Task: estimate the PBEsol result for an O_i^{×} center in Sr2BiNbO6 (strontium bismuth niobium oxide) in R3, No. 146 (30 atoms/cell).
Answer: median photon energy hν for optical transitions 5.997 eV

Task: estimate the LDA result for a Vac_N^{×} center (site 8 of 8) in Hf3Zr4TiN8 (hafnium zirconium titanium nitride) in Cm, No. 8 (48 atoms/cell).
Answer: density of electronic states g(E) within roughly 0.4 eV on either side of the Fermi level 0.340 states/eV per atom

Q: What does HSE06+D3(BJ) give for a Po_Se^{×} center in Po2Bi2Se in R-3m, No. 166 (35-atom cell, chemical potentials of the pure elements) (remark: doubtful: it includes the strain energy of another functional's geometry)?
A: The E_f is 0.81 eV.

Task: estimate the HSE06 result for a Ca_Y center (next to 3 As and 3 Bi) in Y6As2SbBi3 in P-1, No. 2 (1 in every 18 substituted).
Answer: substitution energy 0.86 eV

Task: estimate the optB86b-vdW result for Ga2GeO5 in Pnnm, No. 58 (remark: doubtful: it includes the strain energy of another functional's geometry).
Answer: ΔH_f -1.94 eV per atom

Q: What does OFR2 give for Sc-site Na in scheelite-type ScVO4 in I41/a (1 in every 4 substituted)?
A: The total spin magnetic moment of the cell is 0.002 μB and the largest local spin magnetic moment μ_spin is 0.004 μB.

Q: What does HSE06 give for Cs2MgI4 (cesium magnesium iodide) in I4/mmm, No. 139?
A: The average volume per atom is 47.1 Å^3/atom.

Q: What does PBEsol give for a (11-20) slab of RuPt2Au intermetallic in R-3m, No. 166 (8.3 Å slab)?
A: The specific surface energy is 2.24 J m-2.

Q: What does LDA give for a (11-20) slab of LaGa2Si2 (lanthanum gallium silicide) in P-3m1, No. 164 (12.8 Å slab)?
A: The density of electronic states g(E) within roughly 0.2 eV on either side of the Fermi level is 0.470 states/eV per atom.

Q: What does PBEsol give for a Sc_Ca center in CaCu3Se3 (calcium copper selenide) in R-3, No. 148 (1 in every 4 substituted)?
A: The density of electronic states g(E) within roughly 0.4 eV on either side of the Fermi level is 0.521 states/eV per atom.

Task: estimate the r2SCAN result for a (10-11) slab of Ti2Pt3Zn2 intermetallic in R-3m, No. 166 (11.2 Å slab).
Answer: density of electronic states g(E) within roughly 0.2 eV on either side of the Fermi level 0.533 states/eV per atom

Q: What does optB86b-vdW give for a 2D sheet of GeGaSbSe in P3m1, No. 156 (2 layers thick)?
A: The m_h* (harmonic average over directions) is 0.145 m_0.